In2BiSbSe4Te2 (Cm)
functional: PBEsol0
calculated band-gap energy: 1.06 eV

GaAl3PAs3 (Cm), ε_biax = -0.5% in the (010) plane
functional: HSE06
calculated band-gap energy: 2.09 eV

Sr2Ir3Ge (R-3m)
functional: HISS
calculated band-gap energy: 0.00 eV

LiYTeSe (R3m)
functional: HSE06
calculated band-gap energy: 1.82 eV

MgAg3B (P63/mmc)
functional: r2SCAN
calculated band-gap energy: 0.00 eV

AsSeBr (P21/m), lattice fixed to that of AsSeCl
functional: HSE06+D3(BJ)
calculated band-gap energy: 1.50 eV

Mn5As (Cmmm), lattice fixed to that of Co5As
functional: PBEsol+DMFT
calculated band-gap energy: 0.00 eV

CuCdAlS3 (Cm)
functional: TASK
calculated band-gap energy: 1.84 eV

InGa3Sb4 (Pmm2)
functional: TASK
calculated band-gap energy: 0.46 eV
measured: Ga0.75In0.25Sb (alloy, F-43m): band gap 0.5 eV (polycrystal, 300 K, electrical and optical)

Mg3InN3 (P4/mmm)
functional: HISS
calculated band-gap energy: 0.00 eV

Sr2NaLaIr (P4/mmm)
functional: BLYP
calculated band-gap energy: 0.00 eV

Nb2V3Fe (R-3m), under biaxial strain of +3% in the (0001) plane, other dimensions fixed
functional: LDA
calculated band-gap energy: 0.00 eV

rock salt InN, +6.75% shear deformation between [110] and [001]
functional: HSE12+SOC
calculated band-gap energy: 1.25 eV
measured: unstrained InN (P63mc): band gap 0.7 eV (300 K, direct)

BaCdO2 (P3121), lattice fixed to that of BaZnO2
functional: HISS
calculated band-gap energy: 3.90 eV

MgHg3Te4 (P-43m)
functional: M06-SX
calculated band-gap energy: 0.88 eV

GaAl2AsN2 (P3m1)
functional: HSE06
calculated band-gap energy: 0.00 eV

MgCd2ZnSO3 (Pm), uniaxial [010] strain of +1.6%
functional: HSE06
calculated band-gap energy: 1.82 eV

Al3PSb2 (P3m1)
functional: HSE06
calculated band-gap energy: 1.00 eV

In5P2AsSb2 (R3m)
functional: r²SCANh
calculated band-gap energy: 0.00 eV

GeSi2 (Imma), +1% uniaxial strain along [010]
functional: r²SCAN0
calculated band-gap energy: 1.75 eV

In2AlN3 (P3m1), -2% biaxial strain in the (0001) plane
functional: HSE06
calculated band-gap energy: 1.33 eV

AgAu2Al (Cm)
functional: HISS+SOC
calculated band-gap energy: 0.00 eV

AgTlS (Pnma)
functional: HSE06
calculated band-gap energy: 1.09 eV

Ce4Mn4SiGe3 (I4mm)
functional: HSE06
calculated band-gap energy: 0.00 eV